HSE06 run on 4H-SiC (P63mc, no. 186), chromium replacing silicon (Cr_{Si}), most stable configuration of each charge state (remark: a charge isn't stable at this strain; not checked against measurements) finished: ΔE_form (+2% biaxial strain, (001) plane, q = +1, EF at VBM) = 11 meV, strain-induced shift in formation energy for the lowest-energy defect orientation, uniaxial stress along [100], +1% strain, q = +1, EF = E_VBM = 16 meV